Computed values

formula; symmetry; case; functional; strain energy per atom [meV atom⁻¹]; tension-positive uniaxial stress [GPa]
BaLa₂SnO₆; R3, no. 146; uniaxially strained by -3% along [0001]; PBEsol; 3.077; -1.958